[PET-OMat-S (machine-learned potential)] Al2In4PSb5 in P3m1, #156: atomic volume = 32.6 Å^3/atom
[hybrid DFT (HSE06)] BaAuZn2 in R-3m: atomic volume = 25.8 Å^3/atom
[hybrid DFT (HSE06)] Li4RaSb2 in R-3m, #166: atomic volume = 25.4 Å^3/atom
[PET-OMat-S (machine-learned potential)] HSY in P-6m2, #187, under biaxial strain of -1.6% in the (11-20) plane: atomic volume = 14.8 Å^3/atom
[hybrid DFT (HSE06)] ReTa5 in P4/mmm, #123: atomic volume = 17.4 Å^3/atom
[vdW-DF2] GaNbRu3Ti in Amm2, #38: atomic volume = 15.8 Å^3/atom
[PET-OMat-S+D3(BJ) (machine-learned potential)] GeBiTe3 in R-3: atomic volume = 32.2 Å^3/atom
[BLYP] Ga2SnSrZn in Imm2, #44: atomic volume = 25.5 Å^3/atom
[PET-MAD-S 1.6 (machine-learned potential)] Br2CsK in R-3m, #166, at p = 3 GPa: atomic volume = 35.8 Å^3/atom
[DFT (r2SCAN)] HfNSc in P3m1, #156: atomic volume = 15.8 Å^3/atom
[DFT (r2SCAN)] GePb2Te3 in P-3m1, #164, at p = 6 GPa: atomic volume = 28.8 Å^3/atom
[HSE06+D3(BJ)] GeLuTe3 in P-31m, #162: atomic volume = 30.5 Å^3/atom
[optB88-vdW] LuScTe in P4/nmm, #129: atomic volume = 24.2 Å^3/atom
[PBEsol+D3(BJ)] Ga4MgO8Zn in F-43m, #216: atomic volume = 10.4 Å^3/atom
[DFT (r2SCAN)] Ge2Mg3O8Zn in R-3m, #166: atomic volume = 10.1 Å^3/atom
[DFT (r2SCAN)] YCu2Al in R-3m: atomic volume = 17.5 Å^3/atom